rev-vdW-DF2 predicts that O3(ads) on clean Ir(111) (non-dissociative adsorption, θ = 0.98 nm⁻²) (remark: at best metastable, as a reacted form is lower in r2SCAN+rVV10) has a shortest bond length between an O atom of the adsorbate and an Ir atom of the surface of 1.98 angstrom.